Task: estimate the r²SCAN+rVV10 result for Pmmn Cu3Al(021) on P63/m Si3N4(10-10) (remark: this method failed a lab check: work of separation).
Answer: ideal work of separation 2.10 J/m^2

Q: What does r²SCAN+rVV10 give for orthorhombic TlF<sub>3</sub> (101)/triclinic HfZrO<sub>4</sub> (001) [baddeleyite (001)]?
A: The ideal work of separation is 2.03 J/m^2, the shortest interatomic distance across the interface is 2.06 Å and the interface dipole potential step ΔV is 0.44 eV.

Q: What does r²SCAN+rVV10 give for cubic Lu<sub>2</sub>O<sub>3</sub> (110)/cubic InP (110)?
A: The ideal work of separation is 0.75 J/m^2, the shortest interatomic distance across the interface is 2.19 Å and the interface dipole potential step ΔV is -1.49 eV.

Task: estimate the r²SCAN+rVV10 result for α-Pt<sub>2</sub>Si (100)/tetragonal Ta<sub>2</sub>B (001).
Answer: ideal work of separation 4.55 J/m^2, shortest interatomic distance across the interface 2.64 Å and work function difference (Pt<sub>2</sub>Si minus Ta<sub>2</sub>B) 0.35 eV

Q: What does r²SCAN+rVV10 give for P63mc AlN(11-20) on P42/nmc ZrO2(100)?
A: The ideal work of separation is 1.85 J/m^2, the shortest interatomic distance across the interface is 1.79 Å and the interface dipole potential step ΔV is 1.39 eV.

Q: What does r²SCAN+rVV10 give for the Al (111)–antifluorite-type Li<sub>2</sub>O (111) interface (remark: this method failed its lab check)?
A: The ideal work of separation is 0.40 J/m^2, the adhesion work (no more than twice the surface energy of the metal) is 0.40 J/m^2 and the contact angle is 128 degrees.

Q: What does r²SCAN+rVV10 give for R-3m GeSb2Te4(0001) on C2221 Y3TaO7(110)?
A: The ideal work of separation is 0.40 J/m^2, the shortest interatomic distance across the interface is 2.79 Å and the interface dipole potential step ΔV is -0.24 eV.

Task: estimate the r²SCAN+rVV10 result for hexagonal CdS (11-20)/anti-Ruddlesden-Popper Ca<sub>4</sub>P<sub>2</sub>O (001).
Answer: ideal work of separation 0.87 J/m^2, shortest interatomic distance across the interface 2.48 Å and interface dipole potential step ΔV 1.75 eV